{"compound": "HfTi2Si3", "space_group": "P-1", "method": "SCAN", "remark": "doubtful: it includes the strain energy of another functional's geometry", "formation energy per atom [eV per atom]": -0.77}
{"compound": "Ca2CuGe2", "space_group": "C2/m", "method": "PBEsol", "average volume per atom [Å³/atom]": 20.7}
{"compound": "BaLaNiO6Sb", "space_group": "Cm", "system": "P = 8 GPa", "method": "PBE0-1/3", "magnetization M [Bohr magnetons per atom]": 0.20}
{"compound": "PdTa3", "space_group": "Cmmm", "system": "P = 8 GPa", "method": "EAM (force field)", "remark": "doubtful: it relaxed to a cell whose proportions differ from the given one's by over 8%", "average volume per atom [Å³/atom]": 16.9}
{"compound": "Cd2O8Ta3", "space_group": "C2/m", "method": "PBEsol", "DOS within ~0.4 eV of EF [states/eV per atom]": 0.320}
{"compound": "Mn5Ni", "space_group": "P-62m", "method": "MEAM (force field)", "bulk modulus B [GPa]": 141}
{"compound": "BRu6Sc2", "space_group": "Fm-3m", "method": "LAK", "theoretical band gap [eV]": 0.00}
{"compound": "FePd2Rh", "space_group": "P4/mmm", "system": "spiral order, spins rotating in 120° steps", "method": "LDA", "DOS within ~0.4 eV of EF [states/eV per atom]": 1.154, "maximum atom-resolved spin moment [Bohr magnetons]": 3.099}
{"compound": "IrV2", "space_group": "I4/mmm", "method": "HSE06", "remark": "without LO-TO splitting", "ω_max(Γ) [cm-1]": 387}
{"compound": "GaMgNi2", "space_group": "Pm-3m", "method": "SOGGA", "theoretical band gap [eV]": 0.00}
{"compound": "Ti2GeAs3", "space_group": "P-4m2", "method": "HSE06", "DOS within ~0.2 eV of EF [states/eV per atom]": 0.258}
{"compound": "CdLaPS", "space_group": "R-3m", "method": "SOGGA", "average volume per atom [Å³/atom]": 23.6}
{"compound": "Fe5GaSi2", "space_group": "I4/mmm", "method": "LDA", "lowest ω_opt(Γ) (< 0 if imaginary) [cm-1]": 158.0}
{"compound": "MnPdO4", "space_group": "C2/m", "method": "r²SCAN+D3(BJ)", "magnetization M [Bohr magnetons per atom]": 0.50}
{"compound": "AlCaF6In", "space_group": "P312", "method": "PET-MAD-S 1.6 (machine-learned potential)", "formation energy per atom [eV per atom]": -3.48}
{"compound": "Nb2Si2Ta", "space_group": "P4/mbm", "system": "under biaxial strain of +0.8% in the (110) plane", "method": "r²SCAN", "average volume per atom [Å³/atom]": 15.9}